GW (G0W0 from r²SCAN) predicts that orthorhombic CaB3O5(OH) in Pna2_1 has a calculated band gap of 8.97 eV.

HSE predicts that CdZn2S3 in Cc has a calculated band gap of 2.82 eV.